When molybdenum vanadium tin sulfide (Mo2VSnS8) (P3m1) is calculated with vdW-DF-cx, the density of states within about 0.4 eV of the Fermi level is 0.206 states/eV per atom, the spin polarisation near the Fermi level is -21.21 % and the largest spin moment on one atom is 0.776 μB. We ran HSE06 hybrid DFT on the (100) surface of Co-Pd-Ni compound Co2PdNi (I-4m2) (3.6 Å thin film) (remark: doubtful: it includes the strain energy of another functional's geometry) and found that its surface energy is 1.53 J/m². We ran GGA-PBEsol on Sn substituting for Sc (site 3 of 3) in Sc2Se3 (R-3) (1 in 16) (remark: doubtful) and found that its net spin moment of the cell is 0.483 μB and its largest spin moment on one atom is 0.078 μB. We ran r2SCAN meta-GGA on the (110) surface of cesium mercury fluoride (Cs2HgF6) (Fm-3m) (6.4 Å thin film) (remark: doubtful: the cells may be in different spin or electronic states, so their differences needn't come from the stated change) and found that its density of states within about 0.2 eV of the Fermi level is 0.872 states/eV per atom. We ran HISS on a (11-20) film of RhCo3Pt (about 8 Å thick, with Cu for the outermost Rh) and found that its work function is 4.32 eV. We ran GGA-PBEsol on the Sr-Ca-Zn-Sn compound SrCaZn2Sn2 (P3m1) and found that its computed band gap is 0.00 eV. When the Cr-Mo-Pt compound CrMoPt6 (P-6m2) is calculated with GGA-PBEsol (remark: doubtful: two programs disagree under PBEsol), the density of states within about 0.4 eV of the Fermi level is 1.097 states/eV per atom, the largest spin moment on one atom is 2.767 μB and the energy of mixing from MoPt3 and CrPt3 in the P63/mmc structure is -7.193 meV/atom. We ran MACE-MPA-0 (machine-learned potential) on a palladium-on-nickel substitution in hexagonal Ni3In (substitution level 1/18) and found that its substitution energy is -0.33 eV. We ran r²SCAN0 on Ga6P4AsSb (P3m1) and found that its computed widest gap near the Fermi level is 1.529 eV and its computed gap between filled and empty levels is 1.529 eV. We ran GGA-PBEsol on Al substituting for Hg (site 4 of 4) in Hg4Zn3Te7 (Cm) (1 in 12) (remark: doubtful) and found that its substitution energy is -0.08 eV. We ran EAM (force field) on the (110) surface of Ti-Mo-Ni compound Ti4MoNi (P4/mmm) (4.4 Å thin film) and found that its surface energy is 1.56 J/m². When hafnium boride (HfB2) (P-3m1) is calculated with r²SCAN+SOC, the density of states within about 0.4 eV of the Fermi level is 0.085 states/eV per atom.